Task: estimate the PET-MAD-S 1.6 (machine-learned potential) result for HfTa2NbC4 in R3m.
Answer: enthalpy of formation -0.84 eV/atom

In the lab, SnS (Pnma) shows a formation enthalpy of -100 kJ/mol (298 K).
Q: What does PET-MAD-S 1.6 (machine-learned potential) give for SnS (tin monosulfide) in Pnma, no. 62?
A: The enthalpy of formation is -0.51 eV/atom.

Task: estimate the PET-OMat-S (machine-learned potential) result for CrMnB₈ in C2/m, no. 12.
Answer: enthalpy of formation -0.27 eV/atom

Q: What does PBE+D2 give for CoNi2Cu in R3m (remark: doubtful: it includes the strain energy of another functional's geometry)?
A: The enthalpy of formation is 0.04 eV/atom.

Task: estimate the DFT-LDA result for ZrSiC₂ in Cm, no. 8 (remark: doubtful: it includes the strain energy of another functional's geometry).
Answer: enthalpy of formation -0.20 eV/atom

Task: estimate the r²SCAN result for SbGaNAs in P3m1, no. 156 (remark: doubtful: it includes the strain energy of another functional's geometry).
Answer: enthalpy of formation 0.26 eV/atom

Q: What does WC give for BaCaZr₂O₆ in P4/mmm, no. 123 (remark: doubtful: it includes the strain energy of another functional's geometry)?
A: The enthalpy of formation is -3.42 eV/atom.

Task: estimate the GGA-PBEsol result for CoCuSi₂ in Pmc2₁, no. 26.
Answer: enthalpy of formation -0.33 eV/atom

Q: What does GGA-PBE give for ZrMn₆Sn₆ in P6/mmm, no. 191?
A: The enthalpy of formation is -0.09 eV/atom.

Q: What does GGA-PBEsol give for CaLu₂ZrCu₄ in R3̄m, no. 166 (remark: doubtful: it includes the strain energy of another functional's geometry)?
A: The enthalpy of formation is -0.13 eV/atom.

Task: estimate the GGA-PBEsol result for NbRe₃ in P2/m, no. 10.
Answer: enthalpy of formation 0.04 eV/atom

Task: estimate the r²SCAN result for Hf₃GeO₈ in Cm, no. 8 (remark: doubtful: it includes the strain energy of another functional's geometry).
Answer: enthalpy of formation -3.26 eV/atom

Task: estimate the GGA-PBE result for MnNi₂Si in P4₂/mmc, no. 131 (remark: not the ground state; doubtful: it includes the strain energy of another functional's geometry).
Answer: enthalpy of formation -0.26 eV/atom

Q: What does r²SCAN give for Sn2SiGe3 in Cm (remark: doubtful: it includes the strain energy of another functional's geometry)?
A: The enthalpy of formation is 0.07 eV/atom.

When HfN (Fm-3m) is measured, the formation enthalpy is -373.6 kJ/mol (cubic, 298 K).
Q: What does r²SCAN give for rock salt hafnium nitride?
A: The enthalpy of formation is -1.88 eV/atom.

Q: What does PET-OMat-S+D3(BJ) (machine-learned potential) give for SnZrS₄ in P3m1, no. 156?
A: The enthalpy of formation is -1.11 eV/atom.